Simulation summary

Interstitial N at the Si core of the basal 30° Shockley partial in SiC in P63mc (4H polytype, Burgers vector 1/3⟨1-100⟩, line along ⟨11-20⟩, glide plane (0001), core structure: glide set, with its core atoms paired along the line, one defect per 12.3 Å of line) was studied in dielectric-dependent r2SCAN hybrid on r2SCAN geometries (remark: the same calculation in r2SCAN missed its lab check in Si), where its dislocation binding energy with the Fermi level at the middle of the band gap, positive if attractive, defect charge 0 in the bulk and +1 at the dislocation core equals 2.14 eV.